crystal  symmetry  system  functional  result
RuIr₃(11-20) surface  R-3m, No. 166  12.1 Å thick  r²SCAN  E_vac − E_F 4.74 eV
ScAg₈Zn₂  C2/m, No. 12  -  r²SCAN  enthalpy of formation -0.08 eV per atom
Sc6RuBi2  P-62m  neutral Bi vacancy, 27-atom cell  r2SCAN+SOC  density of states within about 0.4 eV of the Fermi energy 0.957 states/eV per atom
TiMn2Ga5  I4/mmm  -  MACE-MPA-0 (machine-learned potential)  elastic modulus C44 65.99 GPa; ν (Hill average) 0.273; longitudinal acoustic velocity (polycrystalline average) 5.036 km/s; transverse sound velocity v_t of the polycrystalline aggregate 2.815 km/s; Debye characteristic temperature from elastic data 382.4 K